Simulation summary

When an O vacancy with added 2 H near the interface of monoclinic HfO2(001) on amorphous SiO2 (0.2 Å into the monoclinic HfO2 from interface 1) is calculated with TASK (remark: one site in one model; a metastable level in HSE06; the same calculation in HSE06 missed its lab check), the CTL (0/-1) relative to the m-HfO₂ VBM is 4.65 eV and the CTL (-1/-2) relative to the m-HfO₂ VBM is 4.77 eV.